* R-stacked bilayer H-WTe₂ along the AbA BcB → AbA CaC sliding path, sites labeled bottom to top, uppercase for anions and lowercase for cations: optB86b-vdW (remark: not checked against measurements; sensitive to the choice of valence shells) energy of a shear domain wall (Frenkel-Kontorova model) 0.949 eV/nm, energy of a tensile domain wall (Frenkel-Kontorova model) 1.468 eV/nm, width of a tensile domain wall (Frenkel-Kontorova model) 5.59 nm
* a parallel bilayer of WSi2N4 sliding from AbBcBbA BcCaCcB to AbBcBbA CaAbAaC stacking, under a vertical pressure of 4 GPa, sites lettered from the bottom, anions in capitals: LDA (remark: not checked against measurements) energy of a shear domain wall (Frenkel-Kontorova model) 2.347 eV/nm, energy of a tensile domain wall (Frenkel-Kontorova model) 3.947 eV/nm, width of a tensile domain wall (Frenkel-Kontorova model) 8.36 nm
* sliding vdW homobilayer of GaSe (0° twist, initial stacking AbbA BccB, final stacking AbbA CaaC), compressed along the stacking direction at 8 GPa, stacking written bottom first, anions in caps: optB86b-vdW (remark: not checked against measurements; sensitive to the choice of valence shells) energy of a shear domain wall (Frenkel-Kontorova model) 1.554 eV/nm, energy of a tensile domain wall (Frenkel-Kontorova model) 2.500 eV/nm, width of a tensile domain wall (Frenkel-Kontorova model) 2.82 nm